Calculated properties

We ran dielectric-dependent r2SCAN hybrid on r2SCAN geometries on Si_Sb substitutional defect at a 30° Shockley partial with Ga core in gallium(III) antimonide (space group #216) (Burgers vector 1/6⟨112⟩, line along ⟨110⟩, glide plane (111), core structure: glide set, with its core atoms paired along the line, one defect per 17.3 Å of line) (remark: the same calculation in r2SCAN missed its lab check in Si; only the best place tried, as it's hardly bound or is repelled; includes the potential of a charged line, which depends on the cell; an electronic state is unsure) and found that its binding energy to the dislocation (positive if they attract, charge -1) is -0.01 eV.
We ran DD-r2SCAN on Cr replacing La in hexagonal lanthanum sesquioxide (total magnetic moment 5 μB for q = -2 and 4 μB for q = -3) (remark: one charge is never the lowest (negative U); the spin is unsure; it has rearranged away from the named sites; from an extrapolated curve; such barriers missed their lab check, and real ones can be far lower) and found that its classical capture barrier from the configuration-coordinate curves (electron capture at charge -2) is 0.02 eV and its Marcus capture barrier (electron capture at charge -2) is 0.01 eV.
We ran r2SCAN+rVV10 on Co_3 cluster on the hydroxylated (-111) surface of monoclinic HfO2 with 2.3 nm⁻² terminal OH and 2.3 nm⁻² bridging OH (remark: this method missed its lab check; reactions weren't searched for, so a lower one may exist) and found that its energy of a form that breaks surface bonds, relative to the lowest intact form is -0.60 eV.
When the gas-phase dissociation TeMe(NiPr2) → TeMe + NiPr2 is calculated with ωB97M-V//ωB97X-D3(BJ) (remark: not checked against measurements), the bond dissociation energy at 0 K is 1.66 eV.
When one Cl atom on suspended graphene containing a double vacancy with its 4 rim C atoms replaced by N is calculated with HSE06-D3(BJ) on r2SCAN+rVV10 geometries (remark: r2SCAN+rVV10 missed the one such barrier measured; a lower site may be missing; the atom probably desorbs more easily than it passes; partly strain, at r2SCAN+rVV10's lattice constant), the barrier to pass through the sheet from where it lands is 3.29 eV.
When inward diffusion of N at the Al-terminated γ-TiAl(110) surface (indices of the four-atom cell, the most weakly bound atom of an adsorbed layer of 4.4 N atoms/nm² (3 per cell), with the others left on the surface, from its most stable site up to 2.15 Å deep to that 2.15 to 5 Å deep) is calculated with rev-vdW-DF2 (remark: not checked against measurements; the shallow and deep sites lie at nearly one depth), the overall barrier (without zero-point energy) is 2.13 eV, the zero-point correction to the barrier is -0.03 eV and the rate prefactor (300 °C) is 8e+12 s⁻¹.
When CH3CH(CH3)NC(CH2)NC(CH2)CH3* on Al/Cu-terminated η2-CuAl(001), Miller indices in the b < c < a setting is calculated with rev-vdW-DF2 (remark: this method missed its lab check), the formation energy (against CH4(g), NH3(g) and H2(g)) is 5.80 eV.
We ran RPBE on rescaled r2SCAN geometries on interstitial C paired with Cu substituting for Rh in elemental rhodium (space group #225) (4.27 Å pair in a 108-site cell, 1 host atom common to both first shells, C–Rh coordination number 6) (remark: not checked against measurements) and found that its binding energy (positive if they attract) is 0.025 eV.
We ran RPBE//rev-vdW-DF2 on OH adlayer on Al-terminated NiAl(100) (in-plane cell area 1.0 nm²) (remark: not checked against measurements; the surface itself rearranges; at best metastable in rev-vdW-DF2) and found that its mean formation energy per adsorbate (18.1 per nm², against H2O(g) and H2(g)) is -0.71 eV.
When the first transition state of In-N bond breaking in the wet etching of InN by aqueous HF2⁻ (cluster model InCl2(H2O)-NHIn(OH)2(H2O)) (3 further explicit waters, etchant at 1 mol/L, a path on which the metal first binds the new group; at this point: In-F forms) is calculated with ωB97M-V/SMD//B3LYP-D4, the In-N Wiberg bond order (bond to the leaving group) is 0.50, the intrinsic atomic orbital charge on the central In is 1.30 e, the intrinsic atomic orbital charge on the leaving N is -1.00 e and the In-F Wiberg bond order (forming bond) is 0.07.
When the protolytic elimination of HBr from TaBr5 + CH3SH to form Ta(CH3S)Br4 in the gas phase is calculated with ωB97X-D3(BJ), the activation entropy at 298 K and 1 bar (from separated reactants, singlet path) is -167.2 J/(mol K) and the zero-point contribution to the activation enthalpy (from separated reactants, singlet path) is -3.0 kJ/mol.
When the gas-phase dissociative ionization e⁻ + LaCl2(OEt) → LaCl2 + OEt⁺ (rearranged) + 2 e⁻ is calculated with B2GP-PLYP-D3(BJ)//ωB97X-D3(BJ) (remark: not checked against measurements), the thermochemical threshold energy at 0 K is 11.25 eV.
When an ordered monolayer of the thiol C6H6S (R-SH → RS* + ½ H2, R = phenyl) on bare CoSi2(111), ending in a Si-Co-Si trilayer (molecules packed at 4.1 per nm², 2 to a cell) is calculated with rev-vdW-DF2 (remark: this kind of calculation missed its lab check), the monolayer thickness (from the uncoated surface's top atom to the molecules', not counting H) is 5.1 Å.
We ran DFT (LDA) on anatase-type TiO2 containing 2 interstitial H and 1 Ti-site Pb for every 16 formula units (space group C2, fully optimized lattice, most stable atomic arrangement found, axes referred to ideal anatase with a ≤ b) (remark: the same calculation in PBEsol on the r2SCAN+rVV10 structure missed its lab check) and found that its optical permittivity along a is 6.56, its optical permittivity along b is 6.56 and its optical permittivity along c is 6.14.
When interstitial Li in nickel disilicide (space group #225) is calculated with RPBE on r2SCAN geometries (remark: not checked against measurements), the solution energy (against bulk Li) is 0.47 eV.
When C replacing N in wurtzite aluminium nitride (C shifted off its lattice site (interstitial-like, adjacent vacancy), net defect charge +5, no phonon scattering by carriers, direction-averaged) is calculated with PBEsol (partly with r2SCAN force constants) + T-matrix and Boltzmann transport (remark: the same calculation in r2SCAN missed its lab check on dopants that give free carriers; the defect's scattering is probably a little low; rough, as it's largely extrapolated to long waves), the lattice thermal conductivity at 300 K (1e21 defects/cm³) is 25.0 W/(m K).
When a Zn atom (bonded to 4 O; 2.20 Å from the defect) at an O vacancy (charge +2; the missing O was bonded to 2 In and 2 Zn; nearest metals Zn at 2.2 Å, In at 2.2 Å, Zn at 2.6 Å, In at 2.6 Å and Ga at 3.3 Å) in amorphous In-Ga-Zn oxide (In:Ga:Zn = 5:1:6) is calculated with LAK on r2SCAN geometries (remark: such values missed their lab check; a learned potential made the glass), the quadrupole coupling C_Q of ⁶⁷Zn is -25.9 MHz.
We ran DD-PBE0 on HSE06 geometries on a vacancy of N next to interstitial H in BN (space group F-43m) (charge +1, spin 1/2, about C3v symmetry, nucleus: N with 4 B at 1.54 to 1.56 Å, 2.21 Å from the atom with the most spin, mean of 3 alike) (remark: the sign means little, as η is near 1) and found that its quadrupole coupling eQVzz/h of ¹⁴N is 0.23 MHz.
We ran DFT-HSE06 on N on O's site next to Zn on Sn's site in rutile SnO2 (space group P42/mnm) (in its lowest form at each charge) (remark: the supercell may bias an open shell's anisotropy; not checked against measurements) and found that its lowest principal value of the elastic dipole (positive if it expands the crystal) (charge +2, Fermi level at the valence band top) is -0.6 eV, its middle principal value of the elastic dipole (positive if it expands the crystal) (charge +2, Fermi level at the valence band top) is 9.5 eV and its highest principal value of the elastic dipole (positive if it expands the crystal) (charge +2, Fermi level at the valence band top) is 15.8 eV.
When an ordered monolayer of the silanetriol C6H3F5O3Si (O-H* + R-Si(OH)3 → O-Si(OH)2R* + H2O, R = pentafluorophenyl) on α-quartz SiO2(0001) with a surface concentration of geminal silanols of 9.7 × 10¹⁴ cm⁻² (molecules packed at 3.25 per nm², 2 to a cell) is calculated with BEEF-vdW on rev-vdW-DF2 geometries (remark: this kind of calculation missed its lab check; such changes were mostly too negative; the silanes aren't cross-linked; includes a rearrangement of the surface), the change in work function on coating (the step in the vacuum level, with no band bending) is 0.36 eV.
We ran DFT-r2SCAN on the Ti-Zn pair (Ti_Ga–Zn_Ga) in monoclinic gallium sesquioxide (q = 0, 6-fold coordinated Ga site, host Ga–O bond lengths 1.94–2.07 Å) (remark: such values missed their lab check) and found that its initial-state O 1s binding-energy shift from the perfect crystal (one atom 1.3 Å from the defect's centre) is 0.46 eV, its initial-state O 1s binding-energy shift from the perfect crystal (one atom 1.5 Å from the defect's centre) is -0.10 eV, its initial-state O 1s binding-energy shift from the perfect crystal (one atom 2.5 Å from the defect's centre, the 3rd highest in value of 3 sorts there) is -0.35 eV, its initial-state O 1s binding-energy shift from the perfect crystal (one atom 2.5 Å from the defect's centre, the 2nd highest in value of 3 sorts there) is -0.24 eV, its initial-state O 1s binding-energy shift from the perfect crystal (one atom 2.5 Å from the defect's centre, the highest in value of 3 sorts there) is 0.43 eV and its initial-state O 1s binding-energy shift from the perfect crystal (one atom 2.6 Å from the defect's centre) is 0.07 eV.
When the vacancy-vacancy pair (V_O–V_O) in indium gallium zinc oxide (space group #10) (Ga and Zn ordered in rows, charge +1, spin 1/2, on the O site with 3 In and 1 Zn at a mean 2.12 Å and the O site with 3 In and 1 Zn at a mean 2.12 Å, about C2h symmetry, nucleus: O with 1 Zn at 1.98 Å and 3 In at 2.15 to 2.17 Å, 3.91 Å from the atom with the most spin, mean of 4 alike) is calculated with DD-PBE0 on HSE06 geometries (remark: this charge is never the stable one), the isotropic ¹⁷O hyperfine coupling a is -9.68 MHz, the axial ¹⁷O hyperfine coupling b (A∥ = a + 2b) is -1.71 MHz and the net spin on the atom (in its Voronoi cell) is 0.013 electrons.
When the band of the twist of NH2 bonded to Hf and Si (the higher in wavenumber of 2 such; one mode per cell) at the reacting site after the step N-H* + N-HfCl3* → (N)2HfCl2* + HCl (earlier: HfCl4 binds at N-H and loses Cl as HCl) on β-Si3N4(0001) functionalized with NH2 at 6.0/nm² and NH at 6.0/nm² (in-plane cell area of 1.5 nm²) is calculated with DFT-PBEsol (remark: not checked against measurements; another conformer than in r2SCAN+rVV10; the product may have lower forms; rough, from few k-points), the infrared intensity (per cell, summed over both in-plane directions) is 130 km/mol.
We ran LAK on r2SCAN geometries on an O atom (bonded to 1 Ga and 3 Zn at 1.85 to 2.10 Å) (the highest in coupling of 3 such) in amorphous ternary oxide containing gallium and zinc in a mole ratio of 1 to 2 (non-defective cell, melt-quench realization 7) (remark: such values missed their lab check; a learned potential made the glass) and found that its quadrupole coupling C_Q of ¹⁷O is 2.65 MHz.